RuLiO₃ (P2₁/m, no. 11), (001)-oriented surface, d_slab = 7.1 Å | GGA-PBEsol | workfunction: 5.74 eV